First-principles data

compound	system	method	remark	result
non-crystalline In-Zn oxide of metal composition In:Zn = 5:1	O atom (bonded to 4 In at 2.11 to 2.34 Å), melt-quench model no. 1, without defects	LAK on r2SCAN geometries	such values missed their lab check; a learned potential made the glass	¹⁷O quadrupole coupling C_Q (eQV_zz/h) 2.51 MHz
CCCCC(ads) → CCC(ads) + C2(ads) on Al₃Ta(110) with Al termination	-	harmonic transition-state theory on r2SCAN+rVV10//rev-vdW-DF2	the same calculation in rev-vdW-DF2 missed its lab check on barriers	log10(k_f/s⁻¹) at 200 °C 3.0; log10(k_f/s⁻¹) at 300 °C 4.7; log10(k_f/s⁻¹) at 400 °C 6.0; log10 of the reverse rate constant in s⁻¹ at 300 °C, per site at unit coverages -4.8